{"formula": "rhombohedral Cr2Hf3C2N3", "sg": "R3m", "case": "fixed Ti3Cr2C2N3 cell", "xc": "DFT (r2SCAN)", "density of states within about 0.2 eV of the Fermi level [states/eV per atom]": 0.277, "spin polarisation near the Fermi level [%]": 16.98, "largest spin moment on one atom [μB]": 2.274}
{"formula": "orthorhombic CoCr", "sg": "Pnma", "xc": "DFT (r2SCAN)", "density of states within about 0.2 eV of the Fermi level [states/eV per atom]": 1.144}
{"formula": "orthorhombic SnAg2Cu3", "sg": "Amm2", "xc": "r2SCAN-L", "density of states within about 0.2 eV of the Fermi level [states/eV per atom]": 0.301}
{"formula": "tetragonal MoTiNb2", "sg": "P4/mmm", "case": "under uniaxial strain of +0.5% in the [001] direction", "xc": "v2-sregTM", "density of states within about 0.2 eV of the Fermi level [states/eV per atom]": 1.330, "mean Fermi velocity [10⁵ m/s]": 3.833}
{"formula": "tetragonal Al4Ni2CoTi", "sg": "P4/mmm", "xc": "LAK", "density of states within about 0.2 eV of the Fermi level [states/eV per atom]": 0.468}
{"formula": "rhombohedral Cu5Ir", "sg": "R32", "case": "(10-10)-plane biaxial strain: -1.5%", "xc": "hybrid DFT (HSE06)", "density of states within about 0.2 eV of the Fermi level [states/eV per atom]": 0.290, "energy relative to the unstrained cell [meV/atom]": 4.026, "mean in-plane stress, positive in tension [GPa]": -3.401}
{"formula": "tetragonal Au2Rh4Sc2B", "sg": "I4/mmm", "xc": "MS0", "density of states within about 0.2 eV of the Fermi level [states/eV per atom]": 0.500}
{"formula": "orthorhombic Ti2SiGe", "sg": "Pmmm", "xc": "DFT-PBEsol", "density of states within about 0.2 eV of the Fermi level [states/eV per atom]": 0.591, "mean Fermi velocity [10⁵ m/s]": 3.721}
{"formula": "cubic AlNi4W", "sg": "F-43m", "xc": "DFT (r2SCAN)", "density of states within about 0.2 eV of the Fermi level [states/eV per atom]": 0.770, "spin polarisation near the Fermi level [%]": 36.73}
{"formula": "CrRuFe2", "sg": "P4/mmm", "case": "+0.8% uniaxial strain along [110]", "xc": "BEEF-vdW", "remark": "doubtful", "density of states within about 0.2 eV of the Fermi level [states/eV per atom]": 1.208, "mean Fermi velocity [10⁵ m/s]": 3.054, "spin polarisation near the Fermi level [%]": -24.07, "largest spin moment on one atom [μB]": 2.167, "energy relative to the unstrained cell [meV/atom]": 0.600, "uniaxial stress, positive in tension [GPa]": 1.932}
{"formula": "hexagonal AlGaAs2", "sg": "P63mc", "xc": "DFT (LDA)", "remark": "doubtful", "density of states within about 0.2 eV of the Fermi level [states/eV per atom]": 0.115}
{"formula": "rhombohedral Ga5N3P2", "sg": "R3m", "xc": "BLYP", "density of states within about 0.2 eV of the Fermi level [states/eV per atom]": 0.046}
{"formula": "tetragonal CrBaS2", "sg": "P4/nmm", "case": "(001)-plane biaxial strain: +3%", "xc": "DFT-PBEsol", "density of states within about 0.2 eV of the Fermi level [states/eV per atom]": 0.164, "spin polarisation near the Fermi level [%]": 77.06, "largest spin moment on one atom [μB]": 3.412, "magnetocrystalline anisotropy (positive for an easy axis) [meV/atom]": 0.048, "magnetocrystalline anisotropy per volume (positive for an easy axis) [MJ/m³]": 0.320, "orbital moment of the most magnetic element [μB]": -0.023}
{"formula": "monoclinic Mo2Lu2C3", "sg": "C2/m", "case": "(001)-plane biaxial strain: +0.75%", "xc": "SCAN", "density of states within about 0.2 eV of the Fermi level [states/eV per atom]": 0.300}
{"formula": "tetragonal BiFeCu", "sg": "P4/nmm", "xc": "DFT (r2SCAN)", "density of states within about 0.2 eV of the Fermi level [states/eV per atom]": 0.404, "spin polarisation near the Fermi level [%]": -23.07, "largest spin moment on one atom [μB]": 2.955, "orbital moment of the most magnetic element [μB]": 0.098}
{"formula": "cubic Hf4BC3", "sg": "Pm-3m", "case": "under uniaxial strain of +1.6% in the [111] direction", "xc": "DFT (r2SCAN)", "density of states within about 0.2 eV of the Fermi level [states/eV per atom]": 0.255, "energy relative to the unstrained cell [meV/atom]": 3.799, "uniaxial stress, positive in tension [GPa]": 6.075}